Calculated properties

## Co(CH2CHCH)* → Co* + CH2CHCH* on the Co/Si-terminated CoSi(100) surface
optB88-vdW//rev-vdW-DF2 results
remark: this method puts whole depositions too far uphill
reaction energy (each species adsorbed separately): 0.57 eV

## amorphous Si-O-C network in which 9% of the atoms are C and none are H (model stoichiometry Si42C10O64), reaction Si-C + H2O → Si-OH + H-C of one molecule with one Si-C bond, for one 2.05 Å bond picked to give a low-energy transition state, where C bonded to 4 Si (at 100°, 101° and 113° to the bond) is displaced from Si bonded to 2 O and 2 C
rev-vdW-DF2 on r²SCAN+rVV10 geometries results
remark: the same calculation in r2SCAN+rVV10 missed its lab check on reaction energies; the glass is a bond-switching model
reaction energy (from the free gas and the empty glass, negative if favourable): -0.83 eV